First-principles data

Q: What does PBEsol give for Zr3InC (zirconium indium carbide) in Pm-3m?
A: The mean density of states in a window of roughly ±0.4 eV centred on E_F is 0.533 states/eV per atom, the polycrystalline shear modulus in the Voigt-Reuss-Hill approximation is 82.06 GPa, the VRH Young's modulus is 206.8 GPa, the elastic tensor component C11 is 282.7 GPa, the elastic tensor component C12 is 73.91 GPa and the elastic tensor component C44 is 69.80 GPa.

Task: estimate the PBEsol result for a neutral Si vacancy (site 2 of 6) in Si8CGe7 in Pmm2 (32-atom cell).
Answer: mean density of states in a window of roughly ±0.4 eV centred on E_F 0.190 states/eV per atom

Task: estimate the rVV10 result for the Ta_Hf defect in intermetallic Be17Hf2 in R-3m (on 1 of 4 sublattice sites).
Answer: mean density of states in a window of roughly ±0.4 eV centred on E_F 0.158 states/eV per atom

Q: What does r2SCAN+rVV10 give for intermetallic NiSn2 in Pnma?
A: The mean density of states in a window of roughly ±0.4 eV centred on E_F is 0.461 states/eV per atom.

Task: estimate the HSEsol result for Ni substituting for Co in InCoSb in F-43m (1 in 8).
Answer: mean density of states in a window of roughly ±0.4 eV centred on E_F 0.397 states/eV per atom

Task: estimate the optPBE-vdW result for intermetallic Y2CuAl7 in P4mm.
Answer: mean density of states in a window of roughly ±0.4 eV centred on E_F 0.375 states/eV per atom

Q: What does LDA give for TaCoTe2 (tantalum cobalt telluride) in P21/c?
A: The mean density of states in a window of roughly ±0.4 eV centred on E_F is 0.724 states/eV per atom.

Task: estimate the PBEsol result for V8Ga4BC3 in R3m.
Answer: mean density of states in a window of roughly ±0.4 eV centred on E_F 0.520 states/eV per atom and mixing energy relative to V2GaC and V2GaB in the R3m structure -5.865 meV/atom

Task: estimate the r2SCAN+rVV10 result for a neutral Rh vacancy in RhPtPd6 in P4/mmm (32-atom cell).
Answer: mean density of states in a window of roughly ±0.4 eV centred on E_F 1.606 states/eV per atom

Task: estimate the rev-vdW-DF2 result for intermetallic Y3NiSn5 in P31m.
Answer: mean density of states in a window of roughly ±0.4 eV centred on E_F 0.608 states/eV per atom

Task: estimate the r2SCAN result for Ba3YNb2O9 (barium yttrium niobium oxide) in P-3m1.
Answer: mean density of states in a window of roughly ±0.4 eV centred on E_F 0.232 states/eV per atom

Q: What does r2SCAN+SOC give for Ta4SiSe8 in F-43m?
A: The mean density of states in a window of roughly ±0.4 eV centred on E_F is 0.507 states/eV per atom.

Task: estimate the PBEsol result for the Fe_Ir defect in LiSr3IrO6 (lithium strontium iridium oxide) in R-3c (on 1 of 4 sublattice sites).
Answer: mean density of states in a window of roughly ±0.4 eV centred on E_F 0.358 states/eV per atom, DOS spin polarization near E_F -57.10 %, total magnetization of the cell 8.998 μ_B and highest spin magnetic moment among all atomic sites 2.119 μ_B

Q: What does r2SCAN+rVV10 give for CrFe2GaC in P4/mmm?
A: The mean density of states in a window of roughly ±0.4 eV centred on E_F is 0.669 states/eV per atom, the DOS spin polarization near E_F is -30.29 % and the highest spin magnetic moment among all atomic sites is 2.200 μ_B.

Task: estimate the r2SCAN result for FePdNi2N (iron palladium nickel nitride) in P4/mmm.
Answer: mean density of states in a window of roughly ±0.4 eV centred on E_F 0.694 states/eV per atom, DOS spin polarization near E_F -55.26 % and highest spin magnetic moment among all atomic sites 3.056 μ_B

Q: What does PBEsol give for a neutral Zr vacancy (site 2 of 2) in Zr3Pd12In in P4/mmm (32-atom cell)?
A: The mean density of states in a window of roughly ±0.4 eV centred on E_F is 0.563 states/eV per atom.

Task: estimate the HSE06 result for the La_Ca defect (16-fold site) in Ca3Ni7Si2 (calcium nickel silicide) in C2/m (on 1 of 9 sublattice sites).
Answer: mean density of states in a window of roughly ±0.4 eV centred on E_F 0.364 states/eV per atom

Q: What does r2SCAN give for Au9In3BiSb2 in R3?
A: The mean density of states in a window of roughly ±0.4 eV centred on E_F is 0.312 states/eV per atom.

Task: estimate the r2SCAN result for Sr substituting for Ba in Ba2Pd4CuSn3 in P-4m2 (1 in 8).
Answer: mean density of states in a window of roughly ±0.4 eV centred on E_F 0.536 states/eV per atom

Q: What does rVV10 give for Pt2Te2Se5S3 in P1?
A: The mean density of states in a window of roughly ±0.4 eV centred on E_F is 0.321 states/eV per atom, the polycrystalline shear modulus in the Voigt-Reuss-Hill approximation is 15.85 GPa, the VRH Young's modulus is 41.16 GPa, the maximum zone-centre vibrational frequency of the computational cell is 260.2 cm-1, the mixing energy relative to PtTeSe4 and PtTeS4 in the C2/m structure is 4.654 meV/atom and the Poisson's ratio (Hill) is 0.299.

Task: estimate the HSE03 result for the Zn_Co defect in intermetallic SrY3Co in R-3m (on 1 of 7 sublattice sites).
Answer: mean density of states in a window of roughly ±0.4 eV centred on E_F 1.099 states/eV per atom

Q: What does r2SCAN+rVV10 give for the neutral V_Y defect (next to 1 Ag, 12 Ni and 3 Y) in intermetallic Y3Ni8Ag in Cm (supercell size: 36 atoms)?
A: The mean density of states in a window of roughly ±0.4 eV centred on E_F is 0.878 states/eV per atom.

Task: estimate the LDA result for Ag2CoIrTe4 in P2/m.
Answer: mean density of states in a window of roughly ±0.4 eV centred on E_F 0.371 states/eV per atom

Task: estimate the r2SCAN result for the neutral Au_Pd defect (next to 10 Au and 2 Pd) in intermetallic Pd3Au7 in C2/m (supercell size: 30 atoms).
Answer: mean density of states in a window of roughly ±0.4 eV centred on E_F 0.336 states/eV per atom